Calculated properties

optB88-vdW on rev-vdW-DF2 geometries predicts that an ordered monolayer of the phosphonic acid C6H7O3P (R-PO(OH)2 → RPO3H* + ½ H2, R = phenyl) on clean Nb(110) (4.34 molecules per nm², 2 per cell) (remark: not checked against measurements) has a reaction energy per molecule relative to the uncoated surface and gas-phase molecules (negative = favorable) of -3.62 eV.
LAK on r2SCAN geometries gives a Zn atom (neighbours O at 1.94, 1.98 and 2.03 Å; H at 1.64 Å; nearest metal Zn at 2.87 Å; 1.64 Å from the defect) at an O vacancy holding one H (charge +1; as H on metal; the missing O was bonded to 1 In and 2 Zn; nearest metals Zn at 1.9 Å, Zn at 2.0 Å, In at 2.3 Å, Zn at 2.8 Å and Zn at 3.1 Å) in a-InGaZnO (In:Ga:Zn = 5:1:6) (remark: such values missed their lab check; a learned potential made the glass; includes a lasting rearrangement of the glass) a ⁶⁷Zn quadrupolar coupling constant C_Q of 10.4 MHz and a quadrupole asymmetry parameter η of 0.86.
r2SCAN on HSE06 geometries predicts that silver replacing titanium (Ag_Ti) in tetragonal SrTiO₃ (charge -2, spin 1/2, about Ci symmetry, nucleus: O with 1 Ti at 1.80 Å, 1 Ag at 2.15 Å and 3 Sr at 2.53 to 2.98 Å, 2.15 Å from the atom with the most spin, mean of 2 alike) (remark: some of the distortion may be the host's own) has a ¹⁷O nuclear quadrupole coupling e²Qq/h of -1.92 MHz and a local spin population from Voronoi analysis of 0.068 electrons.
G0W0@ωB97X-D3(BJ)//ωB97X-D3(BJ) gives gaseous HNEtMe (name: ethylmethylamine) a binding energy of occupied level 1, counted from the highest, with levels of like energy grouped of 9.0 eV, a binding energy of occupied level 2, counted from the highest, with levels of like energy grouped of 12.6 eV, a binding energy of occupied level 3, counted from the highest, with levels of like energy grouped of 12.6 eV, a binding energy of occupied level 4, counted from the highest, with levels of like energy grouped of 13.0 eV, a binding energy of occupied level 5, counted from the highest, with levels of like energy grouped of 13.7 eV and a binding energy of occupied level 6, counted from the highest, with levels of like energy grouped of 14.6 eV.
PBE0-D3(BJ) on r2SCAN+rVV10 geometries gives the reaction Si-O + CH3OH → Si-OCH3 + H-O of one molecule with one Si-O bond in amorphous SiOCN containing 11 atomic percent hydrogen (modeled as Si₄₀O₄₀N₁₈C₁₀H₁₄) (at one 1.6 Å bond picked as typical, with the attacked Si bonded to 3 O and 1 C, and the leaving O to 2 Si at an angle of 120° to the bond) (remark: barely checked against measurements; the glass is a bond-switching model; probably about 0.2 eV too low, to judge by coupled cluster on molecules; the attacked bond doesn't fully break; a higher saddle may lie on the way) a relative TS energy ΔETS (w.r.t. the gas-phase reactant and guest-free glass) of 2.27 eV and an activation energy relative to the molecule's lowest-energy state next to the bond of 3.07 eV.
rev-vdW-DF2 gives the reaction cyclo[C(CHC)CHCHCHCH]* → cyclo[C(CHC)CCHCHCH]* + H* on Al-terminated Ni₂Al₃(10-11) (remark: this method missed its lab check) a forward barrier Ea,fwd, referenced to the adsorbed reactant of 1.41 eV.
PBEsol ΔSCF on HSE06 geometries predicts that a Ga atom (bonded to 4 N at 1.86 to 1.98 Å; 1.9 Å from the defect's centre; 1.7 Å into the GaN from the interface at the N face (000-1) of GaN) at an N dangling bond (backed by three Ga) (charge -1; 1.1 Å into the GaN from the interface at the N face (000-1) of GaN) in a stack of Al₂SiO₅ on (0001) GaN (remark: atoms' shifts narrowly missed their lab check; one small model of the interface) has a ΔBE(Ga 2p) vs. the interior average of defect-free GaN of -0.72 eV, a Ga 2p ΔBE (initial-state part, ref. mean BE inside GaN without the defect) of -0.78 eV and a Ga 2p final-state shift vs. the average peak position in the interior of the pristine GaN of 0.06 eV.
LAK on r2SCAN geometries predicts that an O vacancy with one H 2.8 Å away (charge 0; as H on metal; the missing O was bonded to 1 In, 1 Ga and 2 Zn; the metals nearest to the vacant site are Ga at 2.0 Å, In at 2.0 Å, Zn at 2.2 Å, Zn at 2.5 Å and In at 3.6 Å) in a-InGaZnO (In:Ga:Zn = 3:2:1) (remark: not checked against measurements; a learned potential made the glass; it may ionize in a larger cell; this form is never the stable one in HSE06) has an rms width of the whole ESR spectrum from In, Ga and H hyperfine coupling of 208.7 mT, a square root of the second central moment of the full EPR spectrum due to In, Ga and H hyperfine interactions without the nucleus contributing most of 32.4 mT and a participation ratio P of the spin distribution (~170-atom cell, whole cell = 1) of 0.060.
optB88-vdW//rev-vdW-DF2 predicts that the reaction Rh(hfac)(CO)* → Rh(hfac)* + CO* on Rh(100) (hfac: hexafluoroacetylacetonate) (remark: the same calculation in rev-vdW-DF2 missed its lab check) has a forward barrier Ea,fwd, referenced to the adsorbed reactant of 0.45 eV.
RPBE on r2SCAN geometries predicts that an excess Re atom in non-crystalline W₄N (relaxed from the largest voids, mean over sites) (remark: the same calculation in r2SCAN missed its lab check; a learned potential made the glass; single hops understate the barrier to diffusion) has a smallest single-jump activation barrier of 1.65 eV and a saddle-point solution energy of the lowest-barrier hop vs. bulk Re of 2.87 eV.
r2SCAN+rVV10 gives the reaction O-H* + BCl3 → O-BCl2* + HCl (first ligand exchange) on hydroxylated monoclinic HfO₂(-111) surface bearing 2.3 terminal OH, 2.3 bridging OH and 2.3 H₂O per nm² (1.31 nm² cell) (remark: includes a rearrangement of the surface; other bonds change too) a vibrational zero-point contribution to the adsorption energy ΔE_ads in the pre-reaction complex of 0.03 eV.
r²SCAN predicts that an O atom (bonded to 1 In and 3 Zn; 3.12 Å from the defect) at an O vacancy holding two H (charge 0; as two H on metals; the missing O was bonded to 2 In and 2 Zn; nearest metals Zn at 1.9 Å, In at 2.4 Å, Zn at 2.6 Å, In at 2.8 Å and Zn at 3.0 Å) in amorphous In-Zn oxide (In:Zn = 1:2) (remark: such values missed their lab check; a learned potential made the glass) has a ¹⁷O NMR quadrupolar coupling parameter C_Q of -3.09 MHz and a quadrupole asymmetry parameter η of 0.85.